Calculated properties

| formula | symmetry | method | density ρ [g/cm³] | formation energy with respect to competing phases [meV per atom] | DOS at the Fermi level [per eV per atom] |
|---|---|---|---|---|---|
| intermetallic TbCoGa5 | P4/mmm | GGA-PBEsol | 8.08 | -4 | 0.27 |